H-passivated Si(100)-2×1 surface made up of H–Si–Si–H dimers, band of the bend of CH bonded to two C (mixed with the C-C stretch of CH bonded to two C; bend of CH bonded to two C and Si; the 4th highest in wavenumber of 7 such; one mode per cell) at the reacting site after the step Si-H* + CoCp2 → Si-C5H5* + CoH(C5H5), cell covering 1.2 square nanometres | DFT (PBEsol) (remark: not checked against measurements; the product may have lower forms; rough, from few k-points) | IR band intensity per simulation cell (sum over both field directions parallel to the surface): 47 km/mol
AuAl2 (space group Fm-3m), free-standing 2.34 nm thick (110) film, 11 atomic layers | r2SCAN meta-GGA | relaxed d_1,2 (top layer = 1): 2.106 Å | relaxed d_2,3 (top layer = 1): 2.122 Å | relaxed d_3,4 (top layer = 1): 2.119 Å
shorted MIM capacitor with a wurtzite Al0.67Sc0.33N(0001) dielectric and Mo(110) electrodes, 8 cation planes thick, ordered alloy with zigzag chains of the rarer cation, bcc Mo strained to fit the film, abrupt single-domain model, polarized from bottom to top, with one N vacancy in the layer of cation plane 6 from the bottom, one per 83 Å², neutral cell, planes counted from the interface that the polarization points away from | r2SCAN+rVV10 (remark: not checked against measurements) | mean QTAIM charge of the cations in cation plane 1: 2.18 e | mean QTAIM charge of the cations in cation plane 2: 2.23 e | mean QTAIM charge of the cations in cation plane 3: 2.23 e | mean QTAIM charge of the cations in cation plane 4: 2.23 e | mean QTAIM charge of the cations in cation plane 5: 2.15 e | mean QTAIM charge of the cations in cation plane 6: 2.12 e
vacant O site near the interface of the Hf0.5Zr0.5O2/SiO2 stack on the (001) face of Si, interface 4 (bottom Si(001) face against a-SiO2), d = 2.6 Å into the SiO2, site bonded to 2 Si atoms | HISS (remark: one site in one model; includes a wider rearrangement of the stack; not converged with the cell's size; the same calculation in HSE06 missed its lab check) | trap energy E_T − E_V for the +2/0 transition, referenced to the Si valence band: 0.16 eV
4H-silicon carbide, Ir interstitial, 4H polytype, charge +1, atom: Si with 3 C at 1.81 to 2.00 Å and 1 Ir at 2.18 Å, 2.2 Å from the defect | HSE06 ΔSCF on r2SCAN geometries (remark: such values missed their lab check; the frozen core may make Si's shifts 10 to 20% too large) | Si 2p core-level shift relative to the same site in the perfect crystal: 0.43 eV | Si 2p binding energy minus its site-averaged value in the defect-free lattice: 0.41 eV
the reaction CH2CCHCHCHCHCC* → CCHCHCHCHCC* + CH2* on Al/Cu-terminated θ-CuAl2(101) | harmonic transition-state theory on RPBE//rev-vdW-DF2 (remark: a much lower path may exist) | log10 of the forward rate coefficient in s⁻¹ at 200 °C: 2.3 | log10 of the forward rate coefficient in s⁻¹ at 300 °C: 4.4 | log10 of the forward rate coefficient in s⁻¹ at 400 °C: 6.0 | log10 k_b (s⁻¹ per site, unit coverages) at 300 °C: 5.9
one indium atom on free-standing monolayer 1H-WSe2 with oxygen in place of one selenium of the upper face | HSE06+rVV10 on r2SCAN+rVV10 geometries (remark: the same calculation in r2SCAN+rVV10 missed its lab check) | energy change from an adatom on the pristine sheet to the most stable site: -0.44 eV
(10-14) surface of FeCl2, reaction Fe(CH3CN)2* + 2 Cl* → Fe vacancy + FeCl2(CH3CN)2(g) at a top Fe atom (originally bonded to 5 Cl), simulation cell with a 1.50 nm² cross-section parallel to the surface | rev-vdW-DF2//r2SCAN+rVV10 (remark: not checked against measurements; includes a rearrangement of the surface; its electronic state is in doubt; the vacancy's form may be peculiar to r2SCAN+rVV10) | ΔE_des of the etch product: 1.06 eV